DFT results

When benzoic acid adsorbed on a-SiO2 with a surface OH coverage of 4.1 per nm² (surface cell area 1.45 nm², p = 10 Pa) is calculated with transition-state theory on ωB97M-V//r2SCAN+rVV10 (remark: not checked against measurements; one patch of a glass that a learned potential made; the slab has a lower form), the log10 of the equilibrium fractional coverage by the intact molecule at 250 °C, ignoring reactions is -2.2.